Simulation summary

gaseous TaCl4(hfac)⁻, doublet, anion of: tetrachloro(hexafluoroacetylacetonato)tantalum by ωB97X-D3(BJ) → shortest center-to-ligand Ta-Cl distance 2.347 angstrom, longest Ta–Cl distance from the central atom to a ligand 2.374 angstrom, distance from central Ta to ligand O 1.970 angstrom, smallest ∠(Cl–Ta–Cl) 91 °, ∠(Cl–Ta–Cl)_max 177 °, smallest ∠(Cl–Ta–O) 89 °